## niobium nitride (NbN) (space group No. 187), antimony diffusion by exchange with a vacancy, on Nb's site, paired with a vacancy of Nb
DFT (r2SCAN) results
remark: this method missed its lab check
activation energy of diffusion at a fixed vacancy concentration: 2.74 eV

## trimolybdenum silicide (Mo3Si) (space group No. 223), lithium diffusion by exchange with a vacancy, on Mo's site, paired with a vacancy of Mo
PBEsol on r2SCAN geometries results
remark: the same calculation in r2SCAN missed its lab check
activation energy of diffusion at a fixed vacancy concentration: 2.23 eV